DFT results

With rev-vdW-DF2, we obtain for the band of the bend of OH bonded to Hf and Si (mixed with the Si-O stretch of O bonded to Hf and Si; the higher in wavenumber of 2 such; one mode per cell) at the reacting site before the step O-H* + (O)2HfCl2* → (O)3HfCl* + HCl (earlier: HfCl4 binds at O-H and loses Cl as HCl, then the grafted group loses Cl as HCl to another O-H) on a-SiO2 terminated by OH at an areal density of 4.1 nm⁻² (A_cell = 1.5 nm²) (remark: such values missed their lab check in r2SCAN+rVV10; one small patch, and a learned potential made the glass) a harmonic vibrational frequency of 1000 cm⁻¹.
Calculations on an N atom (bonded to 3 C, and to Si of the surface) of intact adsorbed NMe3 on bare Si(100), with buckled dimers (p(2×2)) (coverage 0.85 per nm²) with r²SCAN+rVV10 yield a nitrogen–carbon bond length of 1.49 Å, a N(adsorbate)-Si(surface) bond distance of 1.98 Å and a height h above the top non-H atom of the adsorbate-free slab of 1.5 Å.
Calculations on a Co interstitial in diamond (carbon) (net charge -1 e) with HSE06 hybrid DFT (remark: from a small supercell, whose images affect the defect strongly) yield a smallest eigenvalue of the on-site force-constant matrix of Co of 20.7 eV/Å², a middle eigenvalue of the on-site force-constant matrix of Co of 60.2 eV/Å² and an on-site spring constant k_max of cobalt in the direction of greatest stiffness of 60.2 eV/Å².
Calculations on a Cl interstitial in argutite (germanium dioxide) with HSE06 hybrid DFT (remark: a lower state may be missing; a further charge may be stable; this method missed its lab check) yield a most positive stable charge state of 3 e and a lower limit of the stable charge states of -1 e.
With HISS, we obtain for O-vacancy defect in amorphous Ga2O3 (independent structural model 8 with 180 atoms) (remark: a learned potential made the glass; not checked against measurements) a trap depth below E_C of the (+2/0) level, with the energetically preferred site taken for each charge of 1.14 eV.
Calculations on the jump of one matrix silicon atom into an adjacent vacant silicon site in zirconium disilicide in No. 63 (diffusion step of 3.47 Å between Si sites, from 4c (closest atom Si, 2.39 Å away) to 4c (closest atom Si, 2.60 Å away), displacement 0, 0.2, -0.5 in lattice coordinates) with RPBE + a wind-force scattering model (remark: the same calculation in r2SCAN missed its lab check; the scattering model may not suit this case; its sign is often wrong in transition metals) yield an electron-wind coefficient K = Z*_wind ρ for current along the jump (negative for a push along the electron flow) of -26 uOhm cm.
With r2SCAN meta-GGA, we obtain for an O atom (neighbours Zn at 1.92 Å (which has 5 O), Zn at 2.04 Å (4 O), In at 2.17 Å (5 O), In at 2.18 Å (6 O); 2.52 Å from the defect) at interstitial H (charge -1; as H on metal; nearest metals In at 1.9 Å, In at 2.1 Å, Ga at 2.2 Å, Zn at 3.0 Å and Zn at 3.1 Å) in a-In–Ga–Zn–O with cation ratio In:Ga:Zn = 5:1:3 (remark: such values missed their lab check; a learned potential made the glass; usually not the lowest form at this charge; the sign means little, as η is near 1) a ¹⁷O QCC (C_Q) of 0.83 MHz and a quadrupolar asymmetry parameter η_Q of 0.93.
Calculations on Pca2_1 HfO2:(Y,Sc) with 6.25% Y and 6.25% Sc on the cation sublattice and 3.12% charge-compensating V_O on the O sublattice (zero pressure, one Hf28Y2Sc2O62 SQS) with DFT-LDA yield a one third of the trace of the static dielectric tensor at fixed strain of 21.3, a static relative permittivity ε_r along the long axis a at constant strain of 19.0, a κ along b (static, fixed strain) of 22.1 and a low-frequency dielectric constant along [001], the polar axis, at constant strain of 22.9.
Calculations on the gas-phase dissociative ionization e⁻ + NHCl → NCl + H⁺ + 2 e⁻ with CCSD(T)//ωB97X-D3(BJ) (remark: not checked against measurements) yield a minimum energy thermochemically required for the reaction at 0 K of 16.89 eV.
Calculations on one Cl atom replacing one O atom in amorphous In-Ga-Zn oxide (In:Ga:Zn atomic ratio 5:1:6) (n-type limit (E_F at the CBM), chemical potentials set by ½Cl2 and ½O2, original first shell of the O site: Ga at 1.82 Å, In at 2.13 and 2.19 Å) with DD-PBE0 (remark: a learned potential made the glass; not checked against measurements; one site in one model) yield a charged-state formation energy (q = +1) of 1.71 eV and a charged-state formation energy (q = -1) of 4.11 eV.
Calculations on the reaction SiH2Cl2* → SiH2Cl* + Cl* on Si-terminated CoSi2(111) precovered with 6.3 CH2CHCH2 per nm² (lateral cell area: 1.12 nm²) with rev-vdW-DF2 (remark: this method missed its lab check on clean surfaces' barriers; the layer rearranges into a higher form than its reference, and a lower one may exist; the search may have missed a lower arrangement of the layer; the clean surface was searched harder than the layer; only an estimate, as no saddle converged; it binds differently on the clean surface) yield a ΔΔE_TS (covered − clean, each vs. gas phase) of 6.02 eV.
Calculations on Sb replacing W at the peak of the γ-surface path for a 1/2[1-11] displacement on (110) in tungsten in No. 229 with r2SCAN meta-GGA (remark: not checked against measurements) yield a segregation energy at the site closest to the fault plane (negative = bound) of -1.148 eV and a Δγ per 1% of sites (dilute random solution estimate) of -48.3 mJ/m².
Calculations on the reaction Si-O + H2S → Si-SH + H-O of one molecule with one Si-O bond in OSG (SiCOH) with two methyl groups per three Si atoms (modeled as Si27C18O45H54) (at a single typical bond 1.62 Å long, where the attacked silicon has 4 Si–O bonds and the leaving oxygen has 2 O–Si bonds 139° apart, ahead of the molecule's arrival) with r²SCAN+rVV10 (remark: the glass is a bond-switching model) yield a net Bader charge of the silicon atom under attack of 3.26 e and an atoms-in-molecules (AIM) net charge of the leaving oxygen of -1.65 e.
With PBEsol (partly with r²SCAN force constants) + T-matrix and Boltzmann transport, we obtain for Zn on C's site in 4H-SiC in P63mc (4H polytype, hexagonal (h) C site, charge -1, 1 unpaired electron, no free-carrier scattering, 1e20 defects/cm³) (remark: the same calculation in r2SCAN missed its lab check on dopants that give free carriers; the defect's scattering is probably a little low; leaves out scattering by the defect's spin or reorientation; rough, as its electronic state depends on the k-points; sensitive to a small gap between the defect's levels) an average inverse relaxation time for phonon-defect scattering at 2 THz (force-constant change ΔK only) of 3.4 ns⁻¹, an average inverse relaxation time for phonon-defect scattering at 3 THz (force-constant change ΔK only) of 29 ns⁻¹, an average inverse relaxation time for phonon-defect scattering at 4 THz (force-constant change ΔK only) of 180 ns⁻¹, an average inverse relaxation time for phonon-defect scattering at 6 THz (force-constant change ΔK only) of 270 ns⁻¹, an average inverse relaxation time for phonon-defect scattering at 8 THz (force-constant change ΔK only) of 210 ns⁻¹ and an average inverse relaxation time for phonon-defect scattering at 12 THz (force-constant change ΔK only) of 150 ns⁻¹.
Calculations on a Ti-for-Mo substitution next to a C-for-S substitution in 2H-molybdenum disulfide in No. 194 (2H polytype, at the measured lattice, charge -1, Cs symmetry, local vibrational mode: the 3rd highest of 3) with r2SCAN meta-GGA (remark: may lie within the host's longitudinal optical band) yield a harmonic frequency of 499 cm⁻¹, a harmonic frequency with ¹³C substituted for ¹²C at the defect C atom of 489 cm⁻¹ and a harmonic wavenumber (⁴⁶Ti in place of ⁴⁸Ti at a Ti 2.04 Å from the defect's C) of 501 cm-1.
Calculations on the reaction La* + 3 F* + HCl(g) → La vacancy + LaF2Cl(g) + HF(g) at a top La atom (originally bonded to 9 F) on (0001) surface of LaF3 (A = 1.33 nm² per surface cell) with RPBE//r²SCAN+rVV10 (remark: r2SCAN+rVV10 missed its lab check on which materials etch) yield an overall reaction energy per removed atom of 3.10 eV.
Calculations on the reaction O-H* + HfCl4 → O-HfCl3* + HCl at a full inhibitor layer of bis(dimethylamino)dimethylsilane (bound by SiMe2(NMe2)2 + 2 H* → SiC4H13N* + C2H7N; 2.0 per nm²), less one molecule per cell, on W native oxide, modeled as a-WO3 with 4.1 OH/nm² (supercell area 1.46 nm², p_gas = 10 Pa) with transition-state theory on r²SCAN+rVV10 (remark: not checked against measurements; an unconfirmed saddle; one patch of a glass that a learned potential made; with estimated vibrations) yield an Arrhenius activation energy referenced to the adsorbed state at 250 °C of 0.61 eV, a log10 of the prefactor of the reaction from the adsorbed state in s⁻¹ at 250 °C of 13.1, a log10 of the surface reaction rate constant relative to the adsorbed state, k in s⁻¹, T = 250 °C of 7.3, a log10 of the rate constant of the reverse reaction in s⁻¹ at 250 °C of 6.6 and a log10 γ (γ = reaction probability per collision) at 250 °C of 0.0.
Calculations on an ordered monolayer of the thiol C2H6S (R-SH → RS* + H*, R = ethyl, H* on a surface anion) on adsorbate-free monoclinic ZrO2(-111) surface with BEEF-vdW on rev-vdW-DF2 geometries (remark: not checked against measurements; a small difference, which magnifies errors; at one density or more, protons moved, so the layer isn't quite the equation's product) yield a ΔE per added molecule (2.25 → 4.51 molecules/nm², ΔE < 0 favorable) of -0.6 eV.
With r²SCAN with half a core hole, we obtain for an O atom (neighbours Zn at 1.86 Å (which has 3 O), In at 2.03 Å (4 O), In at 2.19 Å (6 O); 2.82 Å from the defect) at an O vacancy (charge +2; the missing O was bonded to 2 In and 1 Ga; nearest metals In at 2.4 Å, In at 2.5 Å, Ga at 2.9 Å, Ga at 3.0 Å and Zn at 3.1 Å) in a-InGaZnO4 at a low density of 5.53 g/cm³ (spectral broadening 1 eV, measured ZnO peak used as the energy calibration standard) (remark: such values missed their lab check; a learned potential made the glass) an oxygen K-edge XAS onset (0.25 Mb cross-section threshold) of 530.53 eV, an absorption-weighted mean photon energy ⟨E⟩ at the O K edge from 528 to 548 eV of 538.36 eV, a 1st peak energy in O K-XANES (of 3 peaks) of 534.9 eV, an O K-edge absorption peak energy (2nd of 3 peaks) of 537.0 eV and an O K-edge XAS peak energy E_peak (3rd of 3) of 543.8 eV.
With HSE06 on r²SCAN+rVV10 geometries, we obtain for Ti-doped tetragonal Hf0.5Zr0.5O2 (P42/nmc) with 6.25% of the cation sites substituted (lattice-matched to the polar phase's (001) plane under 0% biaxial strain, own minimum-energy orientation, cation disorder from a single Hf15Zr15Ti2O64 SQS) (remark: not checked against measurements) an offset of the highest occupied level from that of the polar Pca2_1 film, aligned at the anions of -0.14 eV and a conduction-band offset relative to the polar Pca21 film (anion-aligned) of 0.35 eV.
With harmonic transition-state theory on rev-vdW-DF2, we obtain for the surface reaction CH2C_ads → CHC_ads + H_ads on NiSi(111), Ni/Si termination (remark: this method missed its lab check on barriers) a 200 °C forward rate constant, log10(k/s⁻¹) of -1.6, a 300 °C forward rate constant, log10(k/s⁻¹) of 1.1, a 400 °C forward rate constant, log10(k/s⁻¹) of 3.0 and a log10 of the site-normalized backward rate constant in s⁻¹ at unit coverages, 300 °C of 4.6.
With DFT (PBEsol), we obtain for wurtzite AlN co-doped with Mg (25% of cation sites) and Ta (12.5% of cation sites) ((0001) film, ε_xx = ε_yy = +1%, single SQS cell (Al30Mg12Ta6N48), single ferroelectric domain) (remark: not checked against measurements) an elastic stiffness C11 of 277 GPa, an elastic stiffness C12 of 118 GPa, an elastic stiffness C13 of 110 GPa, an elastic stiffness C33 of 180 GPa and an elastic stiffness C44 of 92 GPa.
Calculations on substitutional Al on the Os sublattice paired with a single Os vacancy in Al1 Os1 in No. 221 with RPBE (remark: the same calculation in r2SCAN missed its lab check on diffusion in compounds; uses lower magnetic states in which it wasn't relaxed) yield an E_m of 2.64 eV, an activation enthalpy of diffusion, ΔH_f + ΔH_m, at stoichiometry and 300 °C of 4.84 eV and an E_m relative to the lowest metastable minimum on the path of 2.51 eV.
With LAK on r²SCAN geometries, we obtain for InGaZnO4 in the R3m structure with 11.1% Zr occupancy of the Zn positions (dopant density 1.4×10²¹ cm⁻³) (ordered uncharged dopants in a crystal with separate gallium and zinc layers, r2SCAN-optimized lattice of the undoped material, spin-orbit effects ignored) (remark: not checked against measurements) a band velocity at E_F normalised to the undoped value after correction for band folding by the dopant array of 0.99, an unfolded spectral weight at the Fermi level of 96 %, a Zr contribution to the band at the Fermi level of 1.0 % and a Fermi-surface band character from the original atom on the dopant site, before substitution of 1.2 %.
Calculations on near-interface V_O, amorphous HfO2 on 1L WS2 (at a depth of 6.1 Å in amorphous HfO2 from interface 1, 3-fold coordinated by Hf) with HSE06+D3(BJ) (remark: one site in one model; one charge is only metastable; this method missed its lab check) yield a +1/0 transition energy above the valence-band top of single-layer WS2 of 2.73 eV, a transition level below conduction band of monolayer WS2 (+1/0) of -0.66 eV, a thermodynamic transition level ε(+1/0) relative to the valence band maximum of amorphous HfO2 of 4.03 eV and a separation between the amorphous HfO2 conduction-band edge and the +1/0 trap level, E_C − E_t of 1.52 eV.
With rev-vdW-DF2, we obtain for the CH3C(C)CH/Ni(111) adsorption system a shortest adsorbate-to-substrate C–Ni bond distance of 1.82 Å, a maximum C-C bond length within the adsorbate of 1.50 Å and a maximum C–H bond distance in the adsorbate of 1.11 Å.
Calculations on the gas-phase reaction MoHCp(CO)3 → MoCp(CO)3 + H with PBE0-D3(BJ) (remark: not checked against measurements) yield a reaction enthalpy Δ_rH at T = 298 K of 274.8 kJ mol⁻¹ and a reaction entropy at 298 K and 1 bar of 108 J/(mol K).
Calculations on the gas-phase dissociative ionization e⁻ + IrCp(NH3) → Ir(NH3) + Cp⁺ + 2 e⁻ with ωB97M-V//ωB97X-D3(BJ) (remark: not checked against measurements) yield a minimum energy thermochemically required for the reaction at 0 K of 11.81 eV.
Calculations on the gas-phase reaction Rh(acac)(C4H6) → Rh(C4H6) + acac (C4H6: butadiene, acac: acetylacetonato) with a collision-limit estimate on CCSD(T)//PBE0-D3(BJ) (remark: not checked against measurements) yield a log10 of an upper bound on the high-pressure rate constant in s⁻¹ at 200 °C of -27.6, a log10 of an upper bound on the high-pressure rate constant in s⁻¹ at 300 °C of -19.1 and a log10 of an upper bound on the high-pressure rate constant in s⁻¹ at 400 °C of -13.0.
With PBEsol (partly with r²SCAN force constants) + T-matrix and Boltzmann transport, we obtain for a W-for-Al substitution in cubic aluminum arsenide (charge state +1, 2 unpaired electrons, free-carrier scattering neglected, defect concentration 1 × 10²⁰ cm⁻³) (remark: the same calculation in r2SCAN missed its lab check on dopants that give free carriers; the defect's scattering is probably a little low; leaves out scattering by the defect's spin or reorientation) a κ_L (300 K, boundary MFP 20 nm) of 5.89 W/(m K), a κ_L (300 K, boundary MFP 100 nm) of 11.0 W/(m K) and a κ_L (300 K, boundary MFP 1000 nm) of 17.1 W/(m K).
With r²SCAN+rVV10, we obtain for the reaction Hf(NMe2)4 → C8H23HfN4* + H* (by C-H scission; Hf(NMe2)4 = tetrakis(dimethylamido)hafnium) at a full inhibitor layer of 2,2,6,6-tetramethyl-3,5-heptanedione (enol) (bound by Hthd → C11H19O2* + ½ H2; 1.9 per nm²) on bare ruthenium(0001) (slab cell with a surface area of 1.57 nm²) (remark: not checked against measurements; a product has no bond to the surface, and might desorb) an E(adsorbed products) − E(separated reactants) of 0.42 eV.
With RPBE at r²SCAN's lattice, we obtain for a B-for-Ga substitution in wurtzite gallium nitride in No. 186 (charge 0, C3v symmetry, local vibrational mode: the 2nd highest of 4, degenerate) (remark: may lie within the host's longitudinal optical band) a harmonic frequency of 752 cm⁻¹.